Simulation summary

Calculations on Ti3RuZn2 in I4/mmm (I4/mmm site ordering, fraction of unlike pairs = 56%) with r2SCAN-L (remark: doubtful: it includes the strain energy of another functional's geometry) yield an energy relative to the P4/mmm order of 24.05 meV/atom.